Calculated properties

Formula  Space group  Case  Method  Remark  Result
am-InGaZnO4  -  O atom (neighbours Zn at 1.94 Å (which has 4 O), Zn at 2.04 Å (4 O), In at 2.16 Å (5 O), In at 2.17 Å (6 O); 3.98 Å from the defect) at an O vacancy (charge 0; the missing O was bonded to 1 In, 1 Ga and 1 Zn; nearest metals Zn at 1.6 Å, Ga at 1.9 Å, In at 1.9 Å, Ga at 2.6 Å and Ga at 3.0 Å)  HSE06 ΔSCF on r²SCAN geometries  not checked against measurements; a learned potential made the glass  ΔBE(O 1s) relative to the O mean in the defect-free film -0.81 eV
hydroxylated α-Al2O3(0001) termination with 15.3 μ-OH/nm²  -  surface O atom (bonded to 2 Al, and to Al of the adsorbate; level with the adsorbate-free surface's top heavy atom; one of 3 alike) beside the adsorbed product of the step O-H* + (O)2AlCl* → (O)3Al* + HCl (earlier: AlCl3 monomer binds at O-H and loses Cl as HCl, then the grafted group loses Cl as HCl to another O-H), coverage 0.73 per nm²  HSE06 ΔSCF on r²SCAN+rVV10 geometries  its lab check passed, but had no case like this; the product may have lower forms  O 1s core ionization energy (relative to the vacuum level of the surface with no adsorbate, calibrated using one experimental peak) 533.92 eV; O 1s CLS relative to the substrate component -0.23 eV
OH-terminated α-cristobalite SiO2(101) (single silanols, 4.9 OH/nm²)  -  MoO2Cl2 adsorbed on a full inhibitor layer of (dimethylamino)trimethylsilane (bound by SiMe3(NMe2) + H* → SiC3H9* + C2H7N; 2.5 per nm²), 1.63 nm² cell  optB88-vdW//r²SCAN+rVV10  not checked against measurements  molecular adsorption energy (negative if bound) -0.48 eV
Ru  P63/mmc  decohesion at a (0001) layer of interstitial fluorine atoms, 3.95 F per nm² or 1 per 4 primitive cells of the plane, neutral cell, cut between atomic planes 2.13 Å apart  RPBE on rescaled r²SCAN geometries  not checked against measurements  E_seg per F atom (bulk → relaxed cleavage surface, negative values weaken cohesion) -5.96 eV; relative change in relaxed work of separation with respect to the pure crystal -75.7 %; relaxed work of separation W_sep (both surfaces combined) 1.184 J m⁻²
elementary step H2O* → OH* + H* at the Co/Si-terminated (110) surface of CoSi2  -  -  optB88-vdW//rev-vdW-DF2  not checked against measurements  reaction energy at infinite separation of the adsorbed species -0.77 eV
otherwise H-covered Si(001)-2×1  -  band of the Ge-Cl stretch of Cl bonded to Ge (one mode per cell) at the reacting site after the step SiH3Cl(g) → SiH3* + Cl* (at neighbouring atoms of two dimers in one row (bare Ge and bare Ge)), 2.4 nm² cell  rev-vdW-DF2  the product may have lower forms  band position (harmonic approximation) 355 cm⁻¹
amorphous HfO2 with 6.7 OH per nm²  -  tetrakis(dimethylamido)hafnium adsorbed on a full inhibitor layer of chlorotrimethylsilane (bound by SiMe3Cl + H* → SiC3H9* + HCl; 2.5 per nm²), less one molecule per cell,, 1.19 nm² cell  HSE06-D3(BJ)//r²SCAN+rVV10  not checked against measurements; one patch of a glass that a learned potential made  molecular adsorption energy (negative if bound) -1.29 eV
the aqueous oxidation of the Ge-Si bond of GeH2(SiH3)-SiH3 (a cluster model of SiGe) by H2O2 with F⁻  -  3 further explicit waters, etchant at 1 mol/L, its parts already together, multistep oxidation  ωB97M-V/SMD//B3LYP-D4  this method missed its lab check; the change with temperature is unreliable; ωB97M-V's barriers for Ge and SiGe are far above those from measured etch rates  maximum Gibbs energy rise from the reactants or any minimum to a later transition state at 80 °C 102.5 kJ mol⁻¹; log₁₀(k_TST/s⁻¹) per bond (80 °C, [preassociated etchant] = 1 M) -2.3
Hf0.5Zr0.5O2:La (Pca2₁, 6.25% cation-site substitution, 1.56% of O sites vacant for charge balance)  -  (111) film at -1% biaxial strain, one quasi-random Hf15Zr15La2O63 cell, uniform polarization reversal with oxygen crossing the cation planes, through Pbcm  r²SCAN+rVV10  not checked against measurements  energy barrier for polarization reversal 131.8 meV per formula unit; ΔE between final and initial polarization states, E_final − E_initial, with dopants kept on their original sites 8.3 meV per formula unit; spontaneous polarization P_s (half the switched charge along c) 64.2 μC/cm²; P_s (⊥ film plane) 37.8 μC/cm²
isolated neutral Sc–Cu atom pair  -  lowest electronic state found, relative to the separate atoms  scalar-relativistic PBE0  not checked against measurements  interatomic potential at 0.5 Å 1098.5 eV; interatomic potential at 0.6 Å 566.4 eV; interatomic potential at 0.7 Å 314.0 eV; interatomic potential at 0.8 Å 186.2 eV; interatomic potential at 0.9 Å 115.2 eV; interatomic potential at 1 Å 72.17 eV
*Si2H6 + *I → *SiH3SiH2 + *HI on Mo(111)  -  -  optB88-vdW//rev-vdW-DF2  not checked against measurements  reaction energy at infinite separation of the adsorbed species 1.03 eV